DFT results

16-formula-unit rock-salt MgO supercell with 2 Y_Mg and 1 V_Mg, energetically preferred among sampled configurations, mechanically free, C2 structure by r2SCAN+rVV10 (remark: not checked against measurements) -> avg. bond distance for Mg 2.114 Å, shortest Mg–X bond (X = any bonded atom) 1.992 Å, effective coordination number of Mg 5.8, largest magnesium shift from the ideal position 0.19 Å, avg. bond distance for Y 2.221 Å, shortest Y–X bond (X = any bonded atom) 2.143 Å